DFT results

With PBE0, we obtain for Mg3ZnO4 [P4/mmm] a calculated band-gap energy of 5.44 eV.
Calculations on rutile WO2 with LDA yield an average DOS within approximately ±0.2 eV of the Fermi level of 0.267 states/eV per atom.
Calculations on SrTiO3 [P4mm] with GW (G0W0@PBE) yield a calculated band-gap energy of 3.37 eV. In the lab, SrTiO3 (perovskite) shows a band gap of 3.2 eV (approximate value).
With rev-vdW-DF2, we obtain for ordered PtGe0.125Si0.875 [Pm] (biaxially strained by -2.25% in the (010) plane) a calculated band-gap energy of 0.00 eV.
With MACE-MPA-0 (machine-learned potential), we obtain for TiMoSi2 [P2_1/m] (remark: doubtful: it relaxed to a cell whose proportions differ from the given one's by over 8%) an E_form of -0.52 eV per atom.
With MACE-MPA-0 (machine-learned potential), we obtain for GeBi2Se2Te2 [Imm2] an E_form of -0.17 eV per atom.
With PBEsol, we obtain for LiCu2 [P-3m1] (on the lattice of LiAg2) an average DOS within approximately ±0.2 eV of the Fermi level of 0.358 states/eV per atom and an average electron speed at the Fermi level of 8.761 10⁵ m/s.
Calculations on V3AgO6 [P2] with PBE+U yield a unit cell dimension a of 5.133 Å, a lattice parameter b of 9.179 Å, a unit-cell edge length c of 6.518 Å and a β angle of the conventional unit cell of 105.2 degrees.
With PBE, we obtain for Li2TaNbO6 [R-3] (at 4 GPa) an effective mass of electrons of 0.65 m_0.
With MACE-MPA-0 (machine-learned potential), we obtain for InPO4 [P3_121] a C44 of 16.25 GPa, a Poisson's ratio (Voigt–Reuss–Hill average) of 0.242, a polycrystalline longitudinal sound velocity of 3.365 km/s, a polycrystalline transverse sound velocity of 1.963 km/s and a θ_D from the mean sound velocity of 260.2 K.
Calculations on MnCoSb [F-43m] with PBE yield a largest atomic spin magnetic moment of 3.460 μB.
With r²SCAN, we obtain for Si3C2Ge [P3m1] (at 20 GPa) a calculated band-gap energy of 0.00 eV.
With MACE-MPA-0 (machine-learned potential), we obtain for a sheet of HfZrSn2Se8 (-1.2% uniaxial strain in its plane, at right angles to a shortest lattice vector) a strain energy of 0.939 meV/atom and an in-plane uniaxial stress (+ tensile, − compressive) of -0.581 N/m.
Calculations on Li2MnN2O8 [P4bm] with PBE+U yield an E_form of -1.01 eV per atom.
Calculations on ordered Sn0.4Si0.6 [Cm] (biaxially strained by +2% in the (001) plane) with r²SCAN yield a longest Si–neighbour distance in the first coordination sphere of 2.642 Å and a relative change in the (001) interplanar spacing of -1.285 %.
Calculations on Ga2NP [P3m1] with PBE yield a V/N of 16.1 Å³ per atom.
Calculations on NbTiS4 [P-3m1] with PBE+D3(BJ) yield a V/N of 18.1 Å³ per atom.
Calculations on PtCo [R-3m] (on the lattice of RuCo) with PBEsol yield a magnetization M of 0.00 μB per atom. Experimentally, unstrained PtCo (L1_0, P4/mmm) has a saturation moment per atom of 0.95 μB (sample only partially ordered, neutron diffraction).
With r²SCAN, we obtain for Mg3Cd3SeTe5 [P3m1] (biaxially strained by +3.6% in the (10-10) plane) a hole conductivity effective mass (directional harmonic mean) of 0.362 m_0, a strain energy of 15.80 meV/atom and an avg. in-plane stress (+ = tension) of 2.148 GPa.
Calculations on Sn2GeSiO8 [C2] (biaxially strained by -1.5% in the (001) plane) with PBEsol (remark: doubtful) yield a hole conductivity effective mass (directional harmonic mean) of 6.155 m_0.
Calculations on W2Mo2S5Se3 [P3m1] with PBE+D3(BJ) yield a unit cell dimension a of 3.196 Å, a unit-cell edge length c of 24.74 Å, a D_calc of 7.260 g/cm3 and an average nearest-neighbor distance of 2.447 Å.
Calculations on Li6Ni2Tl3 [R-3m] with PBE yield a magnetization M of 0.00 μB per atom.
Calculations on a 2D sheet of ordered In0.75Ga0.25Te (+1.5% equibiaxial in-plane strain) with LDA yield an ionisation energy of 5.56 eV.
Calculations on In2Al3P4As [R3m] with B3LYP yield a calculated E_g (direct) of 2.774 eV.
Calculations on Sr2ZrTiO6 [Amm2] (started as Amm2) with r²SCAN yield an E_form of -3.49 eV per atom.
Calculations on Ca2Ru2N3F3 [Fmm2] with PBE yield a D_calc of 3.513 g/cm3, an average nearest-neighbor distance of 2.006 Å, a unit cell dimension a of 7.536 Å, a lattice parameter b of 13.06 Å, a unit-cell edge length c of 7.322 Å and an average distance from the Ca site to its 2 nearest neighbors of 2.237 Å.
Calculations on AuCuSn2 [Pmma] with PET-OMat-S (machine-learned potential) yield a Hill-averaged shear modulus G_H of 22.18 GPa and a polycrystalline Young's modulus (Hill) of 60.32 GPa.
With PBE, we obtain for MoSi2C3 [Imm2] (uniaxially strained by -2.25% along [100]) an average DOS within approximately ±0.2 eV of the Fermi level of 0.375 states/eV per atom, a strain energy of 6.020 meV/atom and an applied uniaxial stress (σ > 0 for tension) of -7.480 GPa.
With PET-MAD-S 1.6 (machine-learned potential), we obtain for ordered Ga0.5Al0.5P [P3m1] (uniaxially strained by +1.6% along [0001]) a strain energy of 2.620 meV/atom and an applied uniaxial stress (σ > 0 for tension) of 2.592 GPa.
Calculations on Os2HgZn4Ga [R-3m] with PBE yield an average DOS within approximately ±0.2 eV of the Fermi level of 0.417 states/eV per atom.
Calculations on SrSnS2 [P2_1/c] (using the BaSnS2 cell parameters) with LDA yield an effective mass of electrons of 0.28 m_0.
With PBE, we obtain for CuInPI [I212121] (+4.5% shear strain between [010] and [001]) an average nearest-neighbor distance of 2.451 Å, a shortest I–X distance (X in the first shell) of 2.786 Å and a longest I–neighbour distance in the first coordination sphere of 3.080 Å.